Relaxed structures from a DFT study of the etch step *Hf + *OH + HBr(g) → *Hf-Br + H2O(g) (HBr turning OH into H2O) on hydroxylated monoclinic HfO2(-111), with 2.3 terminal OH, 2.3 bridging OH and 2.3 H2O per nm²

They can include metastable forms and reference structures, such as a clean host or a free molecule. Learned potentials proposed many of the starting structures, and made any amorphous part.

A slab (BrH23Hf36O83), relaxed in r2SCAN+rVV10 with the first 54 atoms held:
143
Lattice="11.8704 0 0 -4.9449 11.0328 0 0 0 27.5" pbc="T T F"
H 5.781 0.335 6.001
H 0.175 4.016 6.001
H 6.436 7.677 6
H 2.74 1.61 6.149
H 3.403 8.965 6.148
O 3.085 2.509 6.249
H 2.27 3.106 6.204
H 9.008 5.277 6.155
H 8.532 6.772 6.205
O 3.746 9.864 6.249
H 2.931 10.46 6.204
O -2.521 6.178 6.25
O 6.57 0.337 6.549
O 7.226 7.679 6.548
O 0.965 4.016 6.55
H 7.351 2.435 6.778
H 1.745 6.111 6.779
H -3.86 9.795 6.774
O 7.866 3.129 7.224
O 2.26 6.805 7.224
O -3.345 10.486 7.223
O 10.631 0.476 7.784
O 5.025 4.154 7.785
O -0.58 7.831 7.784
O 4.208 0.469 7.934
O -1.397 4.146 7.936
O 4.867 7.824 7.935
Hf 9.511 2.274 8.338
Hf 3.906 5.952 8.338
Hf -1.699 9.63 8.337
Hf 3.778 2.548 8.42
Hf -1.828 6.225 8.42
Hf 4.438 9.903 8.42
O 8.237 0.675 8.486
O 2.632 4.353 8.487
O -2.974 8.031 8.483
Hf 6.253 0.118 8.597
O 1.75 1.951 8.561
Hf 0.649 3.796 8.598
O 8.016 5.628 8.565
Hf 6.913 7.473 8.598
O 2.41 9.307 8.561
Hf 0.501 0.396 8.899
Hf 6.766 4.074 8.9
Hf 1.161 7.751 8.899
O 5.815 2.093 9.198
O 0.21 5.771 9.199
O 6.476 9.449 9.198
O -0.583 2.231 9.48
O 5.682 5.909 9.48
O 0.077 9.586 9.479
O 8.479 3.11 9.806
O 2.873 6.789 9.806
O -2.731 10.466 9.805
O 3.738 2.85 10.46
O -1.861 6.529 10.463
O 4.399 10.209 10.457
O 6.618 0.162 10.837
O 1.018 3.854 10.845
O 7.281 7.514 10.839
O 0.202 0.293 11.021
O 6.468 3.971 11.023
O 0.868 7.643 11.025
Hf 5.462 1.993 11.36
Hf -0.146 5.673 11.361
Hf 6.121 9.352 11.359
O 4.205 0.412 11.602
Hf -0.266 2.297 11.618
O -1.402 4.093 11.589
Hf 6.001 5.971 11.619
O 4.862 7.77 11.591
Hf 0.396 9.648 11.619
O 9.652 1.685 11.827
Hf 8.509 3.487 11.812
O 4.037 5.364 11.823
Hf 2.909 7.172 11.808
O -1.561 9.033 11.819
Hf -2.702 10.84 11.809
Hf 8.392 0.102 12.041
Hf 2.792 3.773 12.044
Hf -2.819 7.455 12.044
O 1.765 1.807 12.388
O 8.038 5.482 12.396
O 2.43 9.165 12.396
O 7.233 1.939 12.569
O 1.627 5.621 12.612
O -3.977 9.289 12.565
O 4.505 2.915 12.94
O 5.164 10.27 12.938
O -1.085 6.585 12.956
O -0.235 2.692 13.628
O 6.032 6.354 13.623
O 0.418 9.998 13.63
O 8.841 3.551 13.943
O 3.222 7.245 13.939
O -2.376 10.904 13.93
O 8.034 0.004 14.192
O 2.417 3.671 14.195
O -3.169 7.357 14.19
Hf 1.481 1.699 14.52
Hf 7.745 5.383 14.525
Hf 2.142 9.064 14.535
O 0.227 0.14 14.809
Hf 7.596 1.977 14.804
O 6.498 3.824 14.843
Hf 2.006 5.654 14.771
Hf -3.614 9.329 14.795
O 5.614 1.416 14.909
O 0.907 7.488 14.912
O 6.272 8.776 14.914
Hf 4.468 3.229 14.978
O 0.041 5.102 15.019
Hf -1.134 6.91 14.986
Hf 5.13 10.587 14.973
Hf -1.265 3.501 15.11
Hf 4.998 7.19 15.1
Hf -0.613 10.867 15.091
O 4.048 5.293 15.375
O -1.567 8.989 15.447
O 9.64 1.629 15.466
O 3.215 1.617 15.625
O -2.376 5.307 15.63
O 3.884 8.991 15.635
O 0.356 2.576 16.201
O 6.649 6.337 16.191
O 1.031 10.011 16.203
H 7.161 7.026 16.647
H 0.88 3.191 16.744
H 1.545 10.698 16.661
O -3.921 9.116 16.842
O 7.283 1.765 16.851
O 5.109 3.196 17.147
O 5.838 10.649 17.136
H 11.14 0.513 17.22
H 5.967 2.668 17.198
O -0.675 7.136 17.211
H -0.259 8.011 17.244
H 6.643 10.043 17.194
H 8.067 1.759 17.406
H 5.32 4.1 17.416
H -3.136 9.097 17.396
Br 1.902 5.337 17.531
H 0.035 6.509 17.494

A slab (BrH23Hf36O83), relaxed in r2SCAN+rVV10 with the first 54 atoms held:
143
Lattice="11.8704 0 0 -4.9449 11.0328 0 0 0 27.5" pbc="T T F"
H 5.781 0.335 6.001
H 0.175 4.016 6.001
H 6.436 7.677 6
H 2.74 1.61 6.149
H 3.403 8.965 6.148
O 3.085 2.509 6.249
H 2.27 3.106 6.204
H 9.008 5.277 6.155
H 8.532 6.772 6.205
O 3.746 9.864 6.249
H 2.931 10.46 6.204
O -2.521 6.178 6.25
O 6.57 0.337 6.549
O 7.226 7.679 6.548
O 0.965 4.016 6.55
H 7.351 2.435 6.778
H 1.745 6.111 6.779
H -3.86 9.795 6.774
O 7.866 3.129 7.224
O 2.26 6.805 7.224
O -3.345 10.486 7.223
O 10.631 0.476 7.784
O 5.025 4.154 7.785
O -0.58 7.831 7.784
O 4.208 0.469 7.934
O -1.397 4.146 7.936
O 4.867 7.824 7.935
Hf 9.511 2.274 8.338
Hf 3.906 5.952 8.338
Hf -1.699 9.63 8.337
Hf 3.778 2.548 8.42
Hf -1.828 6.225 8.42
Hf 4.438 9.903 8.42
O 8.237 0.675 8.486
O 2.632 4.353 8.487
O -2.974 8.031 8.483
Hf 6.253 0.118 8.597
O 1.75 1.951 8.561
Hf 0.649 3.796 8.598
O 8.016 5.628 8.565
Hf 6.913 7.473 8.598
O 2.41 9.307 8.561
Hf 0.501 0.396 8.899
Hf 6.766 4.074 8.9
Hf 1.161 7.751 8.899
O 5.815 2.093 9.198
O 0.21 5.771 9.199
O 6.476 9.449 9.198
O -0.583 2.231 9.48
O 5.682 5.909 9.48
O 0.077 9.586 9.479
O 8.479 3.11 9.806
O 2.873 6.789 9.806
O -2.731 10.466 9.805
O 3.742 2.86 10.458
O -1.866 6.536 10.46
O 4.398 10.198 10.458
O 6.62 0.163 10.836
O 1.016 3.843 10.837
O 7.277 7.512 10.847
O 0.203 0.291 11.023
O 6.472 3.977 11.024
O 0.862 7.65 11.02
Hf 5.46 1.997 11.36
Hf -0.146 5.673 11.358
Hf 6.124 9.349 11.362
O 4.203 0.418 11.593
Hf -0.26 2.294 11.615
O -1.402 4.09 11.582
Hf 5.999 5.977 11.642
O 4.869 7.762 11.616
Hf 0.394 9.654 11.619
O 9.654 1.675 11.822
Hf 8.513 3.475 11.796
O 4.049 5.37 11.84
Hf 2.899 7.169 11.807
O -1.561 9.041 11.82
Hf -2.703 10.844 11.809
Hf 8.392 0.096 12.038
Hf 2.788 3.783 12.041
Hf -2.814 7.466 12.045
O 1.779 1.809 12.386
O 8.042 5.478 12.389
O 2.42 9.164 12.394
O 7.234 1.939 12.566
O 1.631 5.624 12.568
O -3.974 9.292 12.569
O 4.516 2.929 12.937
O -1.1 6.589 12.943
O 5.149 10.236 12.941
O -0.226 2.692 13.613
O 0.412 10.029 13.63
O 6.065 6.351 13.698
O 8.849 3.547 13.919
O 3.233 7.246 13.94
O -2.368 10.904 13.94
O 8.038 0.012 14.183
O 2.432 3.681 14.185
O -3.181 7.352 14.206
Hf 1.483 1.702 14.514
Hf 7.808 5.348 14.477
Hf 2.126 9.079 14.522
O 0.195 0.161 14.698
Hf 7.591 1.972 14.801
Hf 1.995 5.65 14.803
O 0.9 7.503 14.836
Hf -3.605 9.354 14.81
O 5.609 1.42 14.904
O 6.519 3.83 14.85
O 0.027 5.092 14.931
Hf 4.473 3.236 14.971
Hf -1.123 6.909 14.977
O 6.295 8.773 15.005
Hf 5.135 10.602 14.976
Hf -1.255 3.506 15.093
Hf 4.946 7.224 15.101
Hf -0.621 10.866 15.113
O 4.036 5.312 15.439
O -1.548 8.943 15.435
O 9.634 1.642 15.462
O 3.226 1.64 15.618
O -2.36 5.281 15.617
O 3.868 9.004 15.631
O 0.377 2.622 16.193
O 1.041 10.019 16.201
H 1.558 10.72 16.639
H 0.904 3.287 16.667
O 7.267 1.689 16.841
O -3.691 9.864 16.802
O 1.702 5.45 16.855
Br 6.697 6.331 16.985
O 5.136 3.223 17.145
O 5.833 10.765 17.112
H 10.951 0.68 17.209
H 5.937 2.616 17.195
H 0.385 6.34 17.198
O -0.44 6.923 17.151
H 6.766 10.342 17.151
H 5.49 4.111 17.317
H -0.119 7.825 17.286
H 8.049 1.696 17.4
H 2.491 5.46 17.403
H -3.128 9.403 17.428
